Calculated properties

Task: estimate the HSE06+D3 result for PdO2F2 (P-1, no. 2) (under an applied pressure of 2 GPa).
Answer: lattice parameter along the a axis 4.668 Å, unit cell dimension b 5.308 Å, unit cell dimension c 5.591 Å, mass density 4.861 g/cc, mean nearest-neighbor separation 1.690 Å and shortest F nearest-neighbour distance 1.966 Å